DFT results

- WNbVMoO10 (Pmm2): PBEsol formation energy -2.27 eV/atom
- monoclinic Al₅Co₂ (C2/m): AM05 (remark: doubtful: it includes the strain energy of another functional's geometry) formation energy -0.34 eV/atom; vs experimental value: Al5Co2 (ε, P63/mmc): formation enthalpy = -294 kJ/mol
- orthorhombic HfO₄W (Cmmm): r²SCAN (remark: doubtful: it includes the strain energy of another functional's geometry) formation energy -2.67 eV/atom
- trigonal Fe₂Ni₉Pt (P3̄m1): PBE formation energy -0.07 eV/atom
- monoclinic CoGe (C2/m): SevenNet-0 (machine-learned potential) formation energy -0.27 eV/atom
- monoclinic Ge₄SSeTe₂ (Pm): PET-OMat-S (machine-learned potential) (remark: doubtful: it includes the strain energy of another functional's geometry) formation energy -0.13 eV/atom
- rhombohedral zinc silicon nitride (R3m): PBE (remark: doubtful) formation energy -0.42 eV/atom
- orthorhombic ordered Hf₀.₈Zr₀.₂N (Immm): r²SCAN formation energy -1.99 eV/atom
- ilmenite NaBiO3 (R-3): PBEsol formation energy -1.21 eV/atom
- hexagonal AlGaIn₂O₆ (P6̄m2): MACE-MPA-0 (machine-learned potential) formation energy -2.15 eV/atom
- tetragonal Ag₂I₄InTl (I422): PET-OMAD-S (machine-learned potential) formation energy -0.46 eV/atom
- OPb₄S₃, 2D sheet: PBEsol (remark: doubtful: it includes the strain energy of another functional's geometry) formation energy -0.38 eV/atom
- Sn3GeS4Se4 (P3m1), sheet, 1 layer: LDA (remark: doubtful: it includes the strain energy of another functional's geometry) formation energy -0.30 eV/atom
- MgCdTe2 (I-42d): PET-OMat-S (machine-learned potential) formation energy -0.67 eV/atom
- MnBiSe2I (C2/m): LDA formation energy -0.45 eV/atom
- trigonal O₉Re₂W (P3̄m1): r²SCAN formation energy -1.86 eV/atom
- monoclinic GeLu₂O₇Si (Cm): SCAN (remark: doubtful: it includes the strain energy of another functional's geometry) formation energy -3.26 eV/atom
- tetragonal Ag₃CuHf₂Sc₂ (I4mm): PET-OMat-S (machine-learned potential) formation energy -0.10 eV/atom
- trigonal AlGa₃SSeTe₂ (P3m1): r²SCAN+rVV10 (remark: doubtful: it includes the strain energy of another functional's geometry) formation energy -0.53 eV/atom
- SrCaZn4P4 (C2/m): PBEsol formation energy -0.71 eV/atom
- rhombohedral Al₂BiLaO₆ (R3): PBE+D3 (remark: doubtful: it includes the strain energy of another functional's geometry) formation energy -2.67 eV/atom
- Nb4TaC2N3 (Pm): r²SCAN (remark: doubtful: it includes the strain energy of another functional's geometry) formation energy -0.96 eV/atom
- monoclinic molybdenum diphosphide (C2/m): PBEsol formation energy -0.62 eV/atom
- trigonal Al₃GaIn₄S₂Se₆ (P3m1): PET-OMat-S+D3(BJ) (machine-learned potential) formation energy -0.58 eV/atom